{"compound": "Mg2ZnBN3", "space_group": "P6_3/mmc, hexagonal", "method": "r2SCAN", "shear modulus μ [GPa]": 45, "Young's modulus [GPa]": 119}
{"compound": "Fe2Rh (010) surface", "space_group": "Cmcm, orthorhombic", "method": "r2SCAN", "surface energy σ [J/m²]": 2.1}